DFT results

Within r2SCAN+rVV10, C2/c yttrium orthosilicate (10-1)/P6_3mc copper(I) iodide (10-10) is found to have a work per unit area to separate the interface into two free surfaces of 0.492 J m⁻², a d_min (film–substrate) of 1.97 Å and a dipole-induced potential shift at the interface of -0.706 eV.

P6_3/mmc niobium diselenide (0001)/P6_3/mmc cobalt(0001) was studied in r2SCAN+rVV10, where its d_min (film–substrate) equals 2.35 Å.

Within r2SCAN+rVV10, Fd-3m Ge(111) on Fm-3m CeO2(111) is found to have a work per unit area to separate the interface into two free surfaces of 1.80 J m⁻², a d_min (film–substrate) of 1.81 Å and a dipole-induced potential shift at the interface of 0.211 eV.

Within r2SCAN+rVV10, R-3m NaTmS2(0001)/P6_3/mmc molybdenum diselenide (0001) is found to have a work per unit area to separate the interface into two free surfaces of 0.294 J m⁻², a d_min (film–substrate) of 2.84 Å and a dipole-induced potential shift at the interface of -1.23 eV.

Within r2SCAN+rVV10, Sc(0001) on CaF2(111) (fluorite structure) (remark: this method failed a lab check: a work of adhesion's change between two substrates) is found to have a reversible work per unit area to separate the interface into two free surfaces of 0.770 J m⁻², a min(W_sep, 2γ_metal) of 0.771 J m⁻² and a Young's contact angle of 119 degrees.

Within r2SCAN+rVV10 with HSE06 band edges, Pm-3m SrTiO3(100) on Pm-3m ScF3(100) is found to have a valence band step from ScF3 to SrTiO3 of 3.45 eV and a conduction band step from ScF3 to SrTiO3 of -2.01 eV.

6H silicon carbide (10-10) with a Fm-3m germanium telluride (100) overlayer was studied in r2SCAN+rVV10 with HSE06 band edges, where its valence band step from SiC to GeTe equals 2.01 eV and its conduction band step from SiC to GeTe equals -0.625 eV.

Pnma zirconium monogermanide (001)/P6_3/mmc ruthenium(0001) was studied in r2SCAN+rVV10, where its work per unit area to separate the interface into two free surfaces equals 3.63 J m⁻², its d_min (film–substrate) equals 2.46 Å and its contact potential difference Φ(ZrGe) − Φ(Ru) equals -1.24 eV.